Calculated properties

Task: estimate the r2SCAN+rVV10 result for GaN(0001) with every outermost Ga singly capped (NH2:NH3 = 3:1), after adsorptive uptake of 7.6 HF nm⁻² (surface area of 1.05 nm² per cell) (remark: the polar slab has an unscreened field).
Answer: valence band maximum of the slab's upper half relative to vacuum -5.69 eV and local LUMO energy in the slab's upper half (vacuum level as zero) -2.34 eV